DFT results

| Compound | Symmetry | Theory | avg. NN distance at the Ta site (7 neighbors) [Å] |
|---|---|---|---|
| HfTa3Si3Ge | #6 | GGA-PBE | 2.685 |